Calculated properties

[scalar-relativistic CCSD(T)] an isolated pair of neutral Hg and Pb atoms, lowest electronic state found, relative to the separate atoms (remark: not checked against measurements; lacks spin-orbit coupling, which matters here): pair interaction energy at an interatomic distance of 1.2 Å = 178.3 eV, pair interaction energy at an interatomic distance of 1.3 Å = 117.5 eV, pair interaction energy at an interatomic distance of 1.4 Å = 76.78 eV, pair interaction energy at an interatomic distance of 1.5 Å = 50.10 eV, pair interaction energy at an interatomic distance of 1.6 Å = 32.67 eV, pair interaction energy at an interatomic distance of 1.8 Å = 13.70 eV
[scalar-relativistic CCSD(T)] an isolated pair of neutral S and As atoms, lowest electronic state found, relative to the separate atoms (remark: not checked against measurements): pair interaction energy at an interatomic distance of 0.9 Å = 134.1 eV, pair interaction energy at an interatomic distance of 1 Å = 88.42 eV, pair interaction energy at an interatomic distance of 1.1 Å = 57.66 eV, pair interaction energy at an interatomic distance of 1.2 Å = 36.32 eV, pair interaction energy at an interatomic distance of 1.3 Å = 21.62 eV, pair interaction energy at an interatomic distance of 1.4 Å = 11.74 eV
[scalar-relativistic r²SCAN] beryllium–iodine neutral-atom pair in isolation, state: lowest found, energy reference: free atoms (remark: not checked against measurements): pair interaction energy at an interatomic distance of 1 Å = 50.72 eV, pair interaction energy at an interatomic distance of 1.1 Å = 34.37 eV, pair interaction energy at an interatomic distance of 1.2 Å = 22.81 eV, pair interaction energy at an interatomic distance of 1.3 Å = 14.50 eV, pair interaction energy at an interatomic distance of 1.4 Å = 8.569 eV, pair interaction energy at an interatomic distance of 1.5 Å = 4.409 eV
[scalar-relativistic PBE0] tin–osmium neutral-atom pair in isolation, state: lowest found, energy reference: free atoms (remark: not checked against measurements): pair interaction energy at an interatomic distance of 0.4 Å = 8313.3 eV, pair interaction energy at an interatomic distance of 0.45 Å = 5758.6 eV, pair interaction energy at an interatomic distance of 0.5 Å = 4119.1 eV, pair interaction energy at an interatomic distance of 0.6 Å = 2258.6 eV, pair interaction energy at an interatomic distance of 0.7 Å = 1293.1 eV, pair interaction energy at an interatomic distance of 0.8 Å = 759.7 eV
[scalar-relativistic LDA] sodium–platinum neutral-atom pair in isolation, state: lowest found, energy reference: free atoms (remark: not checked against measurements): pair interaction energy at an interatomic distance of 0.25 Å = 8157.7 eV, pair interaction energy at an interatomic distance of 0.3 Å = 5208.8 eV, pair interaction energy at an interatomic distance of 0.35 Å = 3492.9 eV, pair interaction energy at an interatomic distance of 0.4 Å = 2437.0 eV, pair interaction energy at an interatomic distance of 0.45 Å = 1743.7 eV, pair interaction energy at an interatomic distance of 0.5 Å = 1266.4 eV
[scalar-relativistic MP2] rubidium–cadmium neutral-atom pair in isolation, state: lowest found, energy reference: free atoms (remark: not checked against measurements): pair interaction energy at an interatomic distance of 2.6 Å = 1.297 eV, pair interaction energy at an interatomic distance of 2.8 Å = 0.729 eV, pair interaction energy at an interatomic distance of 3 Å = 0.388 eV, pair interaction energy at an interatomic distance of 3.25 Å = 0.155 eV, pair interaction energy at an interatomic distance of 3.5 Å = 0.042 eV
[scalar-relativistic r²SCAN] vanadium–hafnium neutral-atom pair in isolation, state: lowest found, energy reference: free atoms (remark: not checked against measurements): pair interaction energy at an interatomic distance of 0.7 Å = 628.5 eV, pair interaction energy at an interatomic distance of 0.8 Å = 357.9 eV, pair interaction energy at an interatomic distance of 0.9 Å = 207.1 eV
[scalar-relativistic LDA] phosphorus–xenon neutral-atom pair in isolation, state: lowest found, energy reference: free atoms (remark: not checked against measurements): pair interaction energy at an interatomic distance of 0.6 Å = 878.6 eV, pair interaction energy at an interatomic distance of 0.7 Å = 533.0 eV, pair interaction energy at an interatomic distance of 0.8 Å = 336.0 eV, pair interaction energy at an interatomic distance of 0.9 Å = 223.2 eV, pair interaction energy at an interatomic distance of 1 Å = 153.7 eV, pair interaction energy at an interatomic distance of 1.1 Å = 107.1 eV
[scalar-relativistic Hartree-Fock] carbon–thallium neutral-atom pair in isolation, state: lowest found, energy reference: free atoms (remark: not checked against measurements; lacks spin-orbit coupling, which matters here): pair interaction energy at an interatomic distance of 1.4 Å = 11.08 eV, pair interaction energy at an interatomic distance of 1.5 Å = 7.077 eV, pair interaction energy at an interatomic distance of 1.6 Å = 3.991 eV, pair interaction energy at an interatomic distance of 1.8 Å = 0.376 eV, pair interaction energy at an interatomic distance of 2 Å = -1.179 eV
[scalar-relativistic r²SCAN] iodine–gold neutral-atom pair in isolation, state: lowest found, energy reference: free atoms (remark: not checked against measurements): pair interaction energy at an interatomic distance of 0.9 Å = 549.8 eV, pair interaction energy at an interatomic distance of 1 Å = 347.9 eV, pair interaction energy at an interatomic distance of 1.1 Å = 220.5 eV, pair interaction energy at an interatomic distance of 1.2 Å = 140.1 eV, pair interaction energy at an interatomic distance of 1.3 Å = 89.19 eV, pair interaction energy at an interatomic distance of 1.4 Å = 56.67 eV
[scalar-relativistic LDA] an isolated pair of neutral N and Pd atoms, lowest electronic state found, relative to the separate atoms (remark: not checked against measurements): pair interaction energy at an interatomic distance of 0.15 Å = 10545.5 eV, pair interaction energy at an interatomic distance of 0.2 Å = 6176.5 eV, pair interaction energy at an interatomic distance of 0.25 Å = 3861.4 eV, pair interaction energy at an interatomic distance of 0.3 Å = 2517.7 eV, pair interaction energy at an interatomic distance of 0.35 Å = 1711.6 eV, pair interaction energy at an interatomic distance of 0.4 Å = 1210.4 eV
[scalar-relativistic PBE0] gallium–silver neutral-atom pair in isolation, state: lowest found, energy reference: free atoms (remark: not checked against measurements): pair interaction energy at an interatomic distance of 1.3 Å = 40.43 eV, pair interaction energy at an interatomic distance of 1.4 Å = 25.25 eV, pair interaction energy at an interatomic distance of 1.5 Å = 15.49 eV, pair interaction energy at an interatomic distance of 1.6 Å = 9.231 eV, pair interaction energy at an interatomic distance of 1.8 Å = 2.560 eV, pair interaction energy at an interatomic distance of 2 Å = -0.242 eV
[scalar-relativistic MP2] aluminum–calcium neutral-atom pair in isolation, state: lowest found, energy reference: free atoms (remark: not checked against measurements; less sure, as one determinant describes the pair poorly): pair interaction energy at an interatomic distance of 0.35 Å = 1654.6 eV
[scalar-relativistic LDA] argon–gold neutral-atom pair in isolation, state: lowest found, energy reference: free atoms (remark: not checked against measurements): pair interaction energy at an interatomic distance of 0.3 Å = 8211.4 eV, pair interaction energy at an interatomic distance of 0.35 Å = 5522.1 eV, pair interaction energy at an interatomic distance of 0.4 Å = 3824.0 eV, pair interaction energy at an interatomic distance of 0.45 Å = 2705.9 eV, pair interaction energy at an interatomic distance of 0.5 Å = 1961.2 eV, pair interaction energy at an interatomic distance of 0.6 Å = 1101.0 eV
[scalar-relativistic PBE0] an isolated pair of neutral Os and Bi atoms, lowest electronic state found, relative to the separate atoms (remark: not checked against measurements): pair interaction energy at an interatomic distance of 0.45 Å = 8206.5 eV, pair interaction energy at an interatomic distance of 0.5 Å = 5699.3 eV, pair interaction energy at an interatomic distance of 0.6 Å = 2978.3 eV, pair interaction energy at an interatomic distance of 0.7 Å = 1674.4 eV, pair interaction energy at an interatomic distance of 0.8 Å = 983.4 eV, pair interaction energy at an interatomic distance of 0.9 Å = 598.7 eV
[scalar-relativistic CCSD(T)] an isolated pair of neutral S and Rb atoms, lowest electronic state found, relative to the separate atoms (remark: not checked against measurements): pair interaction energy at an interatomic distance of 1.8 Å = 4.763 eV, pair interaction energy at an interatomic distance of 2 Å = 1.160 eV, pair interaction energy at an interatomic distance of 2.2 Å = -0.791 eV, pair interaction energy at an interatomic distance of 2.4 Å = -1.776 eV